Calculated properties

| Crystal | Symmetry | Case | Theory | Remark | Result |
|---|---|---|---|---|---|
| thorium zirconium oxide (ThZrO4) | C2/c | (1 2 1) face | r2SCAN meta-GGA | - | γ_surf 1.20 J m⁻² |
| CdI2-type germanium diiodide (0001) surface | P-3m1 | - | r2SCAN+rVV10 | - | γ_surf 0.11 J m⁻² |
| C15b Ni4MgY | - | - | r2SCAN meta-GGA | the magnetic order is undecided | highest magnetic moment on any atom 0.16 Bohr magnetons; saturation magnetic polarisation Js 0.07 T; magnitude of the spin polarisation of the Fermi-level density of states 27 %; energy of the lowest non-ferromagnetic order relative to the ferromagnetic state 1 meV per magnetic atom |
| terbium tantalum oxide (TbTa3O9) | C2/m | - | HSE06 hybrid DFT | 4f moments left out | magnetic moment 0.00 Bohr magnetons per atom |
| palladium boride (Pd16B3) | C2/c | - | RPBE | −1.33 eV and −1.49 eV on other faces | ΔE_CO* (RPBE) -1.65 eV |
| zirconium molybdenum oxide (ZrMoO4) | I41/amd | neutral O-site vacancy | r2SCAN+U | - | total magnetic moment change ΔM upon vacancy formation 2 Bohr magnetons |
| Nb3Ni11TlSb2 | P4/mmm | - | r2SCAN meta-GGA | - | magnetic moment 0.00 Bohr magnetons per atom |
| Y4O3N2 | Cmcm | - | r2SCAN meta-GGA | - | ρ 5.59 g/cm^3; signed distance to the hull of all other phases (positive above) 90 meV/atom; energy of cohesion 6.77 eV atom⁻¹ |